At the ωB97X-D3(BJ) level, gaseous WCl5(OSiMe3)⁻ (doublet, anion of: pentachloro(trimethylsiloxo)tungsten) shows a θ_max(Cl–W–O) of 176 degrees.